Computed values

Task: estimate the r2SCAN result for RbHSeO4 in P1.
Answer: B_0 20 GPa

Q: What does r2SCAN give for SrMg2PtZn in I4mm?
A: The B_0 is 51 GPa.

Task: estimate the r2SCAN result for La2CuAu2 in C2/m.
Answer: B_0 64 GPa

Task: estimate the r2SCAN result for Ti5Co4Ga in P4/mmm.
Answer: B_0 153 GPa

Task: estimate the r²SCAN+U+rVV10 result for FeH2C8O8F12 in P-1.
Answer: B_0 12 GPa

Q: What does r2SCAN give for Pr(SO4)(OH) in P2_1/c?
A: The B_0 is 86 GPa.

Q: What does r2SCAN give for RhSbO4 in P2_1/c?
A: The B_0 is 221 GPa.

Task: estimate the r2SCAN result for CaGa3Ge in Cm.
Answer: B_0 56 GPa

Task: estimate the r2SCAN result for CaAl12O19 in P63mc.
Answer: B_0 202 GPa

Q: What does r²SCAN+rVV10 give for Ba3GaS4Cl in Pnma?
A: The B_0 is 46 GPa.

Q: What does r2SCAN give for SrCuGe in I4_1md?
A: The B_0 is 60 GPa.

Task: estimate the r2SCAN result for LiBiHfS4 in Imma.
Answer: B_0 48 GPa